[transition-state theory on r²SCAN+rVV10] a-HfO₂ with a surface OH coverage of 6.7 per nm², reaction O-H* + Hf(MeCp)2Me(OMe) → O-Hf(MeCp)2(OMe)* + CH4 (Hf(MeCp)2Me(OMe) = methoxo(methyl)bis(methylcyclopentadienyl)hafnium) at a full inhibitor layer of trimethoxy(propyl)silane (bound by Si(nPr)(OMe)3 + H* → SiC5H13O2* + CH4O; 2.5 per nm²), 1.19 nm² slab cell, gas phase at 10 Pa (remark: not checked against measurements; from a constrained structure, not a true saddle; one patch of a glass that a learned potential made; the final products' energy is unknown; with estimated vibrations): lg(r_net / s⁻¹) per site, competing pathways excluded, T = 150 °C = -51.0, lg(r_net / s⁻¹) per site, competing pathways excluded, T = 250 °C = -42.2, lg(r_net / s⁻¹) per site, competing pathways excluded, T = 350 °C = -36.2
[LAK ΔSCF on r²SCAN geometries] underdense amorphous InGaZnO₄ of density 5.53 g/cm³, O atom (neighbours Ga at 1.94 Å (which has 5 O), In at 2.08 Å (4 O), In at 2.19 Å (6 O); 3.5 Å from the defect) at an O vacancy (charge 0; the missing O was bonded to 2 In and 2 Ga; nearest metals Ga at 1.7 Å, In at 1.8 Å, In at 2.4 Å, Ga at 2.5 Å and In at 3.3 Å) (remark: not checked against measurements; a learned potential made the glass): O 1s binding energy relative to the average for oxygen in the defect-free film = -0.44 eV
[detailed balance with unit sticking on r²SCAN+rVV10//rev-vdW-DF2] AlCl/Mo(110) (remark: the same calculation in rev-vdW-DF2 missed its lab check on binding energies; some starts fell apart, so it may be short-lived): lg(k_des/s⁻¹) at T = 200 °C = -17.7, lg(k_des/s⁻¹) at T = 300 °C = -11.9, lg(k_des/s⁻¹) at T = 400 °C = -7.9
[r2SCAN meta-GGA] Si [Fd3̄m], ordered substitutional alloy with C occupying 1/32 of the Si sites, electrically neutral I4̄3m cell of Si₃₁C, tensile test along [111], fully relaxed apart from the imposed strain (remark: on a coarse k-mesh that may miss the band edges): band gap at the r2SCAN peak stress (highest occupied to lowest unoccupied level, zero if the solute adds carriers) = 0.00 eV
[optB88-vdW//rev-vdW-DF2] Hf(HN(CH₃)₂)(NH₂)* → Hf(NH₂)* + HN(CH₃)₂* over the Hf/N-terminated HfN (100) surface (remark: this method puts whole depositions too far uphill; the program warned about an electronic state): ΔEr (each adsorbed species calculated separately) = 0.06 eV
[scalar-relativistic LDA] an isolated pair of neutral Se and W atoms, lowest electronic state found, spin-unrestricted (remark: unlike r2SCAN's): number of excess majority-spin electrons at a distance of 0.4 Å = 0.00, number of excess majority-spin electrons at a distance of 1.3 Å = 2, number of excess majority-spin electrons at a distance of 1.4 Å = 2, number of excess majority-spin electrons at a distance of 1.5 Å = 2, number of excess majority-spin electrons at a distance of 1.6 Å = 2, number of excess majority-spin electrons at a distance of 1.8 Å = 2
[B2GP-PLYP-D3(BJ)//ωB97X-D3(BJ)] dissociative ionization of gas-phase CHClBr by electron impact to give CHBr⁺ + Cl + 2e⁻ (remark: not checked against measurements): 0 K thermochemical limit for the reaction = 12.52 eV
[PBEsol ΔSCF on r²SCAN+rVV10 geometries] Ir(111) with a quarter monolayer of O adsorbed at fcc hollows in a (2×2) pattern, Ta atom (bonded to 5 N) of intact adsorbed Ta(NMe2)5, coverage = 0.98/nm2 (remark: its lab check passed, but had no case like this; its calibration, in a metal, may not carry over; at best metastable, as a reacted form is lower; less sure for a transition metal in a compound): EB(Ta 4f7/2) (EF = 0, calibrated to one experimental line) = 23.97 eV
[r²SCAN+rVV10//rev-vdW-DF2] CH₃CH₂CH₂CH₃ adsorbed on Al-terminated theta-CuAl₂(001) (remark: the same calculation in rev-vdW-DF2 missed its lab check): energy of adsorption (negative = exothermic) = -0.35 eV, formation energy relative to CH₄(g) and H₂(g) = 1.86 eV
[r²SCAN+rVV10//rev-vdW-DF2] reaction Ti(C6H6)2* → Ti(cyclo[CCHCHCHCHCH])(C6H6)* + H* on Si-terminated TiSi(210) (axes b < c < a) (remark: the same calculation in rev-vdW-DF2 missed its lab check): forward barrier Ea,fwd, referenced to the adsorbed reactant = 0.38 eV, energy of the activated complex relative to the reactant in the gas phase = -0.72 eV
[r²SCAN+rVV10] α-cristobalite SiO₂(101) slab terminated by 4.9 single Si–OH groups per nm² of surface, etch step (*O)3Si(NH2) + HF(g) → (*O)2SiF(NH2) + *OH (HF breaking the Si-O back bond), A_cell = 1.63 nm² (remark: charges from the smooth valence density): transition-state Bader charge summed over all atoms of the incoming gas = -0.11 e, total QTAIM charge of the gas-derived atoms with the reaction products adsorbed = -0.15 e
[r²SCAN+rVV10] Ni_N defect in a freestanding h-BN monolayer (remark: a lower bound, as the guest's own compounds aren't counted; not checked against measurements): neutral dopant formation energy in B-rich conditions with fcc Ni as the dopant reference = 5.23 eV, neutral dopant formation energy in N-rich conditions with fcc Ni as the dopant reference = 7.92 eV
[r²SCAN ΔSCF on r²SCAN+rVV10 geometries] clean W(110) surface, C atom (bonded to 3 C) of intact adsorbed Ru(EtCp)2, coverage = 0.88/nm2 (remark: its lab check passed, but had no case like this; partly dissociated, with a bond stretched by over 18%): EB(C 1s) (EF = 0, calibrated to one experimental line) = 283.89 eV
[r²SCAN with HSE06 band edges] alpha-Al₂O₃ [R3̄c], point defect Niᵢ (remark: a lower state may be missing): ZPL energy for hole capture by the +1 charge state = 4.65 eV, structural relaxation energy after a defect of charge +1 captures a hole = 1.45 eV, avg. phonon energy (h⁺ capture at q = +1) = 80 meV, Huang–Rhys factor (lower bound) for hole capture in the +1 charge state = 18.0, classical hole capture barrier (q = +1) = 1.77 eV, PL FWHM (300 K, hole capture, initial charge +1) = 0.84 eV
[PBE0-D3(BJ)//ωB97X-D3(BJ)] gas-phase dissociative ionization e⁻ + InMe2(iBu) → InMe2 + iBu⁺ (rearranged) + 2 e⁻ (remark: not checked against measurements): 0 K thermochemical limit for the reaction = 8.89 eV
[CCSD(T)//ωB97X-D3(BJ)] gas-phase CO⁺ formation via e⁻ + MnI(CO)₂ → MnI(CO) + CO⁺ + 2e⁻ (remark: not checked against measurements; spin-contaminated): 0 K thermochemical limit for the reaction = 14.69 eV
[DFT (PBEsol)] single molybdenum adatom on rhodium (111) subjected to 1.5% in-plane biaxial compression: shortest interatomic distance to Rh at the top of the lowest hopping barrier = 2.23 Å, hTS of the easiest hop (zero at the clean surface's outermost atom) = 1.73 Å, net Bader charge at the saddle point of the lowest-energy hopping path = 0.69 e, size of the adatom's Hirshfeld spin moment at the activated state of the easiest hop = 0.00 μ_B
[DD-PBE0] two H at a single O vacancy site in amorphous In Ga Zn oxide with In, Ga and Zn in the atomic ratio 1:1:2, at EF = E_CBM, against ½O₂ and ½H₂ (remark: a learned potential made the glass; not checked against measurements): standard deviation of the formation energy over sites, charge state +2 = 0.23 eV, standard deviation of the formation energy over sites, charge state 0 = 0.30 eV
[DD-r²SCAN + one-dimensional multiphonon theory with HSE06 coupling] β-N₄Si₃, point defect Nᵢ, total spin moment of 1 μB in the +2 charge state and 0 μB in the +1 charge state (remark: from an extrapolated curve; such values missed their lab check badly, and real capture can be far faster): direct non-radiative multiphonon capture cross-section for holes at 300 K, defect initially in charge state +1 = 4.1e-21 cm²
[r²SCAN-D4//ωB97X-D3(BJ)] the gas-phase dissociative ionization e⁻ + Ni(NH2) → Ni⁺ + NH2 + 2 e⁻ (remark: not checked against measurements; the double hybrid and the other functionals disagree): 0 K thermochemical limit for the reaction = 11.08 eV
[r²SCAN+rVV10//rev-vdW-DF2] the reaction Ru(PhEt)(chd)* → Ru(chd)* + PhEt* on Ru(0001) precovered with 0.6 PhEt per nm², 1.59 nm² cell, PhEt: ethylbenzene, chd: 1,3-cyclohexadiene (remark: the same calculation in rev-vdW-DF2 missed its lab check on clean surfaces' barriers; DFT didn't follow the whole path): forward barrier Ea,fwd, referenced to the adsorbed reactant = 1.04 eV
[RPBE on r²SCAN+rVV10 geometries] individual Mn atom on a free-standing 1H-MoSe₂ membrane with a single-atom Mo vacancy (remark: the same calculation in r2SCAN+rVV10 missed its lab check): E_ads at the most favorable site, referenced to the isolated atom, positive for binding = 7.43 eV, lowest-energy-site energy with respect to an adatom on the pristine monolayer = -7.26 eV
[r²SCAN+rVV10] RP Ca₄Ti₃O₁₀, relaxed to zero stress, P21/c symmetry (remark: not checked against measurements; the Ruddlesden-Popper cell can't hold tilts that may lower it): O weight at the valence band maximum (VBM) = 0.96, CBM Ti fraction = 0.94
[vdW-DF2] Mo(NMe2)4 adsorbed on bare RuO2(110), 0.85 intact molecules per nm² (remark: at best metastable, as a reacted form is lower in r2SCAN+rVV10): shortest Mo-Ru bond length between adsorbate and surface = 2.71 Å